Calculated properties

missing O atom near the interface of amorphous ZrO$_{2}$ with amorphous Al$_{2}$O$_{3}$, 2.0 Å into the amorphous ZrO2 from interface 1, at a site bonded to 3 Zr by r²SCAN (remark: one site in one model; shallow levels aren't counted; the defect moves or rebonds away from this site; a lower structure may be missing) -> preferred charge state for a Fermi level at the valence band top of amorphous ZrO$_{2}$ 2 e, most stable charge state when E$_{F}$ lies at the CBM of a-ZrO$_{2}$ -1 e